formula, symmetry, method, result
Mn3GeC, Pm-3m, PBEsol, average DOS within approximately ±0.4 eV of the Fermi level 0.738 states/eV per atom; spin polarization near the Fermi level -26.71 %; largest atomic spin magnetic moment 0.892 μB
CaCuAu3Al8, C2/m, r²SCAN, mean atomic volume 16.8 Å3/atom